formula  space group  functional  calculated band gap [eV]
KPdIn  F-43m  MS2  0.00